Calculated properties

Calculations on Mg on Si's site next to a vacancy of N in β-Si3N4 [P63/m] (on the N site with 3 Si neighbours at a mean 1.73 Å, net spin 1 μB at charge 0 and 0 μB at charge -1) with HISS (remark: one charge is never the lowest (negative U); such values missed their lab check) yield a vertical emission energy if radiative (electron capture at charge 0) of 3.03 eV and a vertical photoionization energy (hole release from charge 0) of 3.60 eV.
Calculations on Zr on Hf's site next to a vacancy of O in monoclinic HfO2 [P21/c] (on the O site with 3 Hf neighbours at a mean 2.08 Å, net spin 1 μB at charge +1 and 0 μB at charge 0, in a metastable form at charge 0) with DD-r2SCAN (remark: such values missed their lab check) yield a vertical emission energy if radiative (electron capture at charge +1) of 0.98 eV and a vertical photoionization energy (electron release from charge 0) of 3.03 eV.
With DD-r2SCAN, we obtain for Hᵢ in diamond cubic silicon (total magnetization (μB): 0 for q = +1, 1 for q = 0) (remark: one charge is never the lowest (negative U); such values missed their lab check) a vertical emission energy if radiative (electron capture at charge +1) of 0.23 eV, a vertical photoionization energy (electron release from charge 0) of 0.32 eV, a vertical emission energy if radiative (hole capture at charge 0) of 0.83 eV and a vertical photoionization energy (hole release from charge +1) of 0.92 eV.
With DD-r2SCAN, we obtain for the (Ti(Si) + V(C)) complex in 4H-silicon carbide (hk configuration, C(h) and Si(k) sites, total magnetic moment 1 μ_B for q = +1 and 0 μ_B for q = 0) (remark: the spin is unsure; a lower electronic state was found; such values missed their lab check) a vertical emission energy if radiative (electron capture at charge +1) of 1.51 eV, a vertical photoionization energy (electron release from charge 0) of 2.44 eV, a vertical emission energy if radiative (hole capture at charge 0) of 1.07 eV and a vertical photoionization energy (hole release from charge +1) of 1.99 eV.
Calculations on Hᵢ in monoclinic zirconia [P2₁/c] (total spin moment of 1 μB in the 0 charge state and 0 μB in the -1 charge state, with a metastable structure in the 0 charge state) with hybrid DFT (HSE06) (remark: one charge is never the lowest (negative U); such energies were too low in their lab check) yield a vertical emission energy if radiative (electron capture at charge 0) of 0.79 eV and a vertical photoionization energy (electron release from charge -1) of 4.30 eV.
Calculations on Ir on In's site in zinc-blende InP [F-43m] (net spin 1 μB at charge +1 and 2 μB at charge 0) with DFT (r2SCAN) (remark: the spin is unsure; such energies were too low in their lab check) yield a vertical emission energy if radiative (electron capture at charge +1) of 0.32 eV, a vertical photoionization energy (electron release from charge 0) of 0.61 eV, a vertical emission energy if radiative (hole capture at charge 0) of 0.42 eV and a vertical photoionization energy (hole release from charge +1) of 0.71 eV.
With hybrid DFT (HSE06), we obtain for Li on Ga's site in wurtzite GaN [P63mc] (net spin 1 μB at charge -1 and 0 μB at charge -2) (remark: such energies were too low in their lab check) a vertical emission energy if radiative (electron capture at charge -1) of 1.25 eV, a vertical photoionization energy (electron release from charge -2) of 2.61 eV, a vertical emission energy if radiative (hole capture at charge -2) of 0.61 eV and a vertical photoionization energy (hole release from charge -1) of 1.96 eV.
With DFT (r2SCAN), we obtain for Cd(Si) in quartz (silica) [P3₂21] (total spin moment of 4 μB in the +2 charge state and 3 μB in the +1 charge state, with a metastable structure in the +1 charge state) (remark: the same atoms are lower as another defect; the spin is unsure; one charge would lose its carrier to a band; such energies were too low in their lab check) a vertical emission energy if radiative (electron capture at charge +2) of 6.59 eV.
Calculations on Ir(Ga) in IGZO [P2/m] (cation-ordered structure, total magnetic moment 1 μB for q = +1 and 2 μB for q = 0) with HISS (remark: such values missed their lab check) yield a vertical emission energy if radiative (electron capture at charge +1) of 0.15 eV, a vertical photoionization energy (electron release from charge 0) of 2.75 eV, a vertical emission energy if radiative (hole capture at charge 0) of 1.29 eV and a vertical photoionization energy (hole release from charge +1) of 3.89 eV.
With HISS, we obtain for the (V(O) + Hᵢ) complex in β-gallium oxide [C2/m] (O site, CN = 3 (Ga), d_avg = 1.91 Å, M = 0 μB (q = +3), 1 μB (q = +2), metastable at q = +3) (remark: it has rearranged away from the named sites; one charge is never the lowest (negative U); the pair isn't bound at some charges; the host also self-traps holes; such values missed their lab check) a vertical emission energy if radiative (hole capture at charge +2) of 0.98 eV.
With HISS, we obtain for Fe on Ge's site in diamond-cubic Ge [Fd-3m] (net spin 2 μB at charge 0 and 3 μB at charge -1, in a metastable form at charge -1) (remark: the spin is unsure; may be a broken-symmetry spin state; such values missed their lab check) a vertical emission energy if radiative (electron capture at charge 0) of 0.81 eV, a vertical photoionization energy (electron release from charge -1) of 0.91 eV, a vertical emission energy if radiative (hole capture at charge -1) of 0.15 eV and a vertical photoionization energy (hole release from charge 0) of 0.26 eV.